Calculated properties

hydroxylated (101) face of α-cristobalite SiO₂ with 4.9 OH nm⁻² present as single silanols, band of the skeletal bend at C bonded to three C and Hf (mixed with the C-C stretch of CH3 bonded to C; the higher in wavenumber of 2 such; 2 modes per cell) at the reacting site after the step O-H* + Hf(MeCp)2Me(OMe) → O-Hf(MeCp)Me(OMe)* + MeCpH, 1.6 nm² cell; r2SCAN+rVV10 (remark: not checked against measurements; the product may have lower forms); IR intensity per cell with the field normal to the surface 0.8 km/mol